r²SCAN gives K2Cu(CO3)2 (space group Fdd2, No. 43) a C a-axis RMS displacement at 298 K of 0.104 Å, a C rms displacement from equilibrium along b, ⟨u_b²⟩^(1/2), at 298 K of 0.092 Å, a square root of the c-axis mean-square displacement (MSD) of C at 298 K of 0.158 Å, an O a-axis RMS displacement at 298 K of 0.141 Å, an O rms displacement from equilibrium along b, ⟨u_b²⟩^(1/2), at 298 K of 0.116 Å and a square root of the c-axis mean-square displacement (MSD) of O at 298 K of 0.179 Å.

r²SCAN+rVV10 predicts that Mg3Ga2Se6 (space group R3) (at 300 K) has a 50% thermal conductivity accumulation frequency at 100 nm grain size of 43 cm^-1 and a 90% thermal conductivity accumulation frequency at 100 nm grain size of 108 cm^-1.

r²SCAN+rVV10 predicts that K2LiInBi2 (space group Ibam) (at 300 K) has a 100 × F_cubic/F_harmonic at classical thermal displacements of 25, a percentage share of four-phonon interactions in the scattering of heat-conducting phonons of 8 and a percentage contribution of tunneling to thermal conductivity of 6.

r²SCAN+rVV10 gives strontium calcium phosphide (Sr2CaP2) (space group Cmc21, No. 36) a √⟨u²⟩ per Cartesian component for Sr at 298 K of 0.115 Å, a √⟨u²⟩ per Cartesian component for Ca at 298 K of 0.102 Å and a √⟨u²⟩ per Cartesian component for P at 298 K of 0.106 Å.

HSE06+SOC gives p-type carriers in strontium tin telluride (SrSn4Te5) (space group Immm, No. 71) a Seebeck coefficient S at T = 600 K and doping concentration 1e+18 cm⁻³ of 418 μV K⁻¹, a Seebeck coefficient S at T = 600 K and doping concentration 1e+19 cm⁻³ of 258 μV K⁻¹, a Seebeck coefficient S at T = 600 K and doping concentration 1e+20 cm⁻³ of 159 μV K⁻¹ and a Seebeck coefficient S at T = 600 K and doping concentration 1e+21 cm⁻³ of 56 μV K⁻¹.

r²SCAN+rVV10 gives barium zinc bismuth oxide (Ba2Zn2Bi2O) (space group P63/mmc, No. 194) a distance between the nearest zinc and oxygen atoms of 2.00 Å, a distance between the nearest barium and oxygen atoms of 2.69 Å, a distance between the nearest zinc and bismuth atoms of 2.81 Å and a distance between the nearest barium and bismuth atoms of 3.53 Å.

HSE06+SOC gives electron carriers in potassium bicarbonate (space group P21/c, No. 14) a maximum power factor divided by relaxation time at room temperature of 4.3 ×10¹⁰ W/(m K² s), a maximum power factor divided by relaxation time at 600 K of 9.9 ×10¹⁰ W/(m K² s) and a maximum power factor divided by relaxation time at 900 K of 15 ×10¹⁰ W/(m K² s).

r²SCAN gives lithium orthoniobate (space group P2/c, No. 13) an ε(0) of 20.8. As measured, Li3NbO4 (I-43m) has a static permittivity of 15.8 (ceramic, at microwave frequency, sintered at 930 C for 2 h).